Calculations on strontium-doped tetragonal ZrO$_2$ (space group P42/nmc) with Sr on 3.12% of its cation sites and compensating vacancies on 1.56% of its O sites (in-plane lattice fixed to the polar phase's (001) plane at -3% biaxial strain, most stable orientation of this phase, one Zr$_{31}$SrO$_{63}$ special quasirandom structure) with DFT-LDA (remark: the same calculation in r2SCAN+rVV10 missed its lab check) yield an energy relative to the polar orthorhombic Pca2_1 film of -28.7 meV per formula unit.

With HSE06 on r2SCAN+rVV10 geometries, we obtain for antipolar orthorhombic (Pbca) ZrO2 with Ba on 3.12% of the cation sites and compensating vacancies on 1.56% of the O sites (clamped to the polar phase's (111) plane at +2% biaxial strain, in its own lowest orientation, one quasi-random Zr31BaO63 cell) (remark: not checked against measurements) an energy relative to the polar orthorhombic Pca2_1 film of 3.2 meV per formula unit.

With HSE06 on r2SCAN+rVV10 geometries, we obtain for Gd-doped m-ZrO$_2$ (P21/c), 6.25 cat% Gd, with 1.56% compensating O vacancies (in-plane lattice fixed to the polar phase's (111) plane at +1% biaxial strain, most stable orientation of this phase, one Zr$_{30}$Gd$_2$O$_{63}$ special quasirandom structure) (remark: not checked against measurements) an energy relative to the polar orthorhombic Pca2_1 film of 36.4 meV per formula unit.

Calculations on scandium-doped tetragonal ZrO$_2$ (space group P42/nmc) with Sc on 6.25% of its cation sites and compensating vacancies on 1.56% of its O sites (in-plane lattice fixed to the polar phase's (111) plane at +3% biaxial strain, most stable orientation of this phase, one Zr$_{30}$Sc$_2$O$_{63}$ special quasirandom structure) with r2SCAN meta-GGA (remark: the same calculation in r2SCAN+rVV10 missed its lab check; the polar phase is strongly distorted; the tetragonal cell is distorted, and is tetragonal only on average) yield an energy relative to the polar orthorhombic Pca2_1 film of -9.1 meV per formula unit.

With r2SCAN+rVV10, we obtain for ZrO$_2$:Ca (Pca2₁, 3.12% cation-site substitution, 1.56% of O sites vacant for charge balance) (in-plane lattice fixed to the polar phase's (001) plane at 0% biaxial strain, most stable orientation of this phase, one Zr$_{31}$CaO$_{63}$ special quasirandom structure) (remark: not checked against measurements) an energy relative to the polar orthorhombic Pca2_1 film of 0.0 meV per formula unit.

With GGA-PBEsol, we obtain for vacancy-compensated Y-doped ZrO$_2$ in the antipolar Pbca structure, 6.25% Y on cation sites, 1.56% V_O on O sites (in-plane lattice fixed to the polar phase's (001) plane at +3% biaxial strain, most stable orientation of this phase, one Zr$_{30}$Y$_2$O$_{63}$ special quasirandom structure) (remark: not checked against measurements) an energy relative to the polar orthorhombic Pca2_1 film of -20.6 meV per formula unit.

Calculations on P42/nmc tetragonal Hf$_{0.5}$Zr$_{0.5}$O$_2$ containing 6.25% titanium on the metal sites (in-plane lattice fixed to the polar phase's (111) plane at 0% biaxial strain, most stable orientation of this phase, one Hf$_{15}$Zr$_{15}$Ti$_2$O$_{64}$ special quasirandom structure) with HSE06 on r2SCAN+rVV10 geometries (remark: the same calculation in r2SCAN+rVV10 missed its lab check) yield an energy relative to the polar orthorhombic Pca2_1 film of 32.0 meV per formula unit.

With r2SCAN meta-GGA, we obtain for P42/nmc tetragonal ZrO$_2$ containing 6.25% silicon on the metal sites (in-plane lattice fixed to the polar phase's (111) plane at -1% biaxial strain, most stable orientation of this phase, one Zr$_{30}$Si$_2$O$_{64}$ special quasirandom structure) (remark: the same calculation in r2SCAN+rVV10 missed its lab check) an energy relative to the polar orthorhombic Pca2_1 film of -43.8 meV per formula unit.